Simulation summary

Calculations on V_Si near the interface of HfO2-capped SiO2 on Si0.75Ge0.25(001) strained to Si (interface 1 (SiO2 on the upper (001) face of Si0.75Ge0.25), 7.3 Å into Si0.75Ge0.25, bonded to 2 Ge + 2 Si) with HSE06 (remark: one site in one model; shallow levels aren't counted) yield a stable charge with the Fermi level at the CBM of Si0.75Ge0.25 of -2 e.